{"compound": "Cu at the Mo(110)/N-terminated wurtzite AlN(0001̄) coincidence interface", "system": "1 solute per 0.84 nm², 6:5 surface unit cell match, twist angle 19.5°, AlN strain 1.4% and -0.6%", "method": "r²SCAN", "remark": "not checked against measurements; an idealized interface, with no sites tried inside the AlN; includes a transfer of charge that parted faces wouldn't have", "free-surface segregation energy from a substitutional site in bulk Mo (negative if bound) (solute on the AlN fracture surface) [eV]": -1.29}
{"compound": "Pt at the Σ19 (116)[1-10] symmetric tilt grain boundary in bcc Mo", "system": "one solute atom per 0.61 nm²", "method": "r²SCAN", "remark": "not checked against measurements", "free-surface segregation energy from a substitutional site in bulk Mo (negative if bound) (solute left where the cleavage finds it) [eV]": -1.85}
{"compound": "S solute at the CSL-matched Mo(110)‖Ti(0001) interface", "system": "one solute atom per 1.05 nm², with Ti strained 1.4% and -0.6% to fit a 15:14 surface-cell match at 0.4° rotation", "method": "r²SCAN", "remark": "not checked against measurements; an idealized interface, with no sites tried inside the Ti; the partner has distorted; a lower, rearranged form isn't counted; the host has moments that may be an artifact", "free-surface segregation energy from a substitutional site in bulk Mo (negative if bound) (solute on the Ti fracture surface) [eV]": -5.05}
{"compound": "zinc at the coincidence-lattice interface between Mo(110) and the Si-terminated (111) face of cubic 3C-SiC", "system": "1 solute per 0.84 nm², 6:5 surface unit cell match, twist angle 19.5°, SiC strain 2.3% and 0.2%", "method": "r²SCAN", "remark": "not checked against measurements; an idealized interface, with no sites tried inside the SiC; includes a transfer of charge that parted faces wouldn't have", "free-surface segregation energy from a substitutional site in bulk Mo (negative if bound) (solute on the SiC fracture surface) [eV]": -1.12}
{"compound": "Ga at the Mo(110)/TiN(111) coincidence interface with Ti-terminated TiN", "system": "1 solute per 0.98 nm², 14:13 surface unit cell match, twist angle 0.8°, TiN strain 0.2% and -2.7%", "method": "r²SCAN", "remark": "not checked against measurements; an idealized interface, with no sites tried inside the TiN", "free-surface segregation energy from a substitutional site in bulk Mo (negative if bound) (solute on the TiN fracture surface) [eV]": -0.32}